Calculated properties

gaseous AlEtCl2 (name: dichloro(ethyl)aluminium) was studied in binary-encounter-Bethe (BEB) theory on G0W0 levels//ωB97X-D3(BJ) (remark: not checked against measurements), where its Maxwell-averaged electron ionisation rate coefficient ⟨σv⟩ at Te = 2 eV equals 2.6e-16 m³/s, its Maxwell-averaged electron ionisation rate coefficient ⟨σv⟩ at Te = 3 eV equals 2.6e-15 m³/s, its Maxwell-averaged electron ionisation rate coefficient ⟨σv⟩ at Te = 5 eV equals 2e-14 m³/s and its Maxwell-averaged electron ionisation rate coefficient ⟨σv⟩ at Te = 10 eV equals 1.1e-13 m³/s.
Within rev-vdW-DF2, the reaction Al(CH3CH(CH2)CH3)2(Me-amd)* → Al(CH3CH(CH2)CH3)(Me-amd)* + CH3CH(CH2)CH3* on Al/Cu-terminated θ-CuAl2(101) (Me-amd: N,N'-dimethylacetamidinate) (remark: this method missed its lab check) is found to have an activation energy from the adsorbed reactant of 0.37 eV and a transition-state level on the energy profile, with the gas-phase reactant as zero of -1.22 eV.
Within DFT-HSE06, a defect pair of a substitutional Ta impurity at the Zr site and a substitutional Hf impurity at the Zr site (TaZr–HfZr) in monoclinic zirconia in P2₁/c (charge 0, spin 1/2, about C1 symmetry, nucleus: Hf with 7 O at 2.05 to 2.26 Å, part of the defect, 3.45 Å from the atom with the most spin) (remark: hardly checked against measurements for such a metal; the isotropic part lacks core polarization) is found to have a Hf-177 isotropic HFCC of 0.95 MHz and a ¹⁷⁷Hf anisotropic hyperfine parameter b (A∥ = a + 2b) of -0.09 MHz.
The recoil ejection of HfS from the surface of reconstruction of clean monoclinic HfO₂(001) in which S was then put in place of O at 8.5 per nm² (outward-normal kick to the whole HfS group incl. shared ligands, 2 Hf-O, 3 Hf-S and 1 S-Hf bonds to the surface, Hf 1.38 Å below the highest atom, 1.06 nm² cell, 0 K, one trajectory, 15.58 eV recoil) was studied in r2SCAN molecular dynamics, where its ΔE_pot at 127.84 fs equals 9.51 eV, its ΔE_pot at 154.84 fs equals 10.67 eV, its ΔE_pot at 196.84 fs equals 11.46 eV, its ΔE_pot at 238.84 fs equals 10.79 eV and its ΔE_pot at 289.84 fs equals 10.94 eV.